DFT results

Calculations on a bilayer of GaSe-type Ga2SSe (Se-Ga-Ga-S from the bottom) on HfS2 in AbC AbbA stacking (sites labeled bottom to top, uppercase for anions and lowercase for cations, strained to the same lattice parameter) with HSE06 on r²SCAN+rVV10 geometries (remark: not checked against measurements) yield a calculated E_gap of 1.5 eV.

With r²SCAN+rVV10, we obtain for a freestanding (001)-oriented ZrO₂ thin film 3 cation layers thick, cut from the ferroelectric orthorhombic Pca2_1 phase (bulk P ∥ c, clean slab) (remark: not checked against measurements; it may have no barrier to the lower form; only metastable) a mean cation–O bond length for 2-coordinate O on the positively polarized surface of 2.00 Å, a mean Bader partial charge on oxygen atoms bridging 2 cations at the face toward which the polarization points of -1.29 e, a mean cation–O bond length for 4-coordinate O on the positively polarized surface of 2.27 Å and a mean Bader partial charge on oxygen atoms bridging 4 cations at the face toward which the polarization points of -1.39 e.

With r²SCAN+rVV10, we obtain for a free-standing (101) film of 6 cation layers cut from anatase (I41/amd) TiO2 (2×1 cell, bare, doped with 1 Ta for Ti and 1 N for O per 39 Å² cell, dopants in the second cation layer) (remark: this method missed its lab check) a segregation energy relative to the film centre, negative if favourable of -0.143 eV per Ta.

With DFT (r2SCAN), we obtain for an In atom (neighbours O at 2.03, 2.15, 2.16, 2.18, 2.32 and 2.34 Å; nearest metal Ga at 2.97 Å; 2.87 Å from the defect) at interstitial H (charge +1; as a hydroxyl; nearest metals Ga at 2.2 Å, Zn at 2.4 Å, Ga at 2.7 Å, In at 2.8 Å and In at 2.9 Å) in amorphous In-Ga-Zn oxide (In:Ga:Zn = 1:4:1) (remark: not checked against measurements; a learned potential made the glass; without the cell's charged background, about 0.2 eV higher per unit of positive charge; with the core hole its sign may differ) an In 1s binding energy shift without final-state effects, relative to the In average in the defect-free film of 0.02 eV and an In 1s binding energy shift without final-state effects, relative to the same atom in the absence of the defect of 0.36 eV.